First-principles data

| crystal | symmetry | method | formation enthalpy [eV atom⁻¹] |
|---|---|---|---|
| trigonal ordered W0.5Mo0.5Al5 | P312 | PET-OMAD-S (machine-learned potential) | -0.19 |